First-principles data

| compound | symmetry | case | method | remark | E$_{surf}$ [J/m²] |
|---|---|---|---|---|---|
| Hg3STe2 | Cmc21 | (100) surface, 20.0 Å film | PET-OMat-S+D3(BJ) (machine-learned potential) | - | 0.2 |
| orthorhombic MoO$_8$VW$_2$(010) slab | Cmmm, orthorhombic | 10.2 Å thick film | r2SCAN | doubtful | 1.1 |